Computed values

With MACE-MPA-0 (machine-learned potential), we obtain for La₂RhCd₄Ge₂ (I4/mmm) (remark: without LO-TO splitting) a top zone-centre optical mode of 170 cm^-1.
With r²SCANh, we obtain for ordered Sr₀.₅Ca₀.₅O (R3̄m) a computed bandgap energy of 4.7 eV.